Calculated properties

Formula, Space group, Method, Result
CaCu, Cmcm, "r2SCAN, from the Fermi surface", average plasma frequency 5.00 eV
TaI2Cl2, No. 71, "r2SCAN with independent particles and optB86b-vdW's gap, at long wavelengths", zero-frequency birefringence at the independent-particle level 0.303; long-wavelength refractive index (IPA) 2.61